DFT results

MACE-MPA-0 (machine-learned potential) run on 1T-NbSe2 [P-3m1] (remark: doubtful: it includes the strain energy of another functional's geometry) finished: relative energy vs. the 2H polytype = 29.99 meV atom⁻¹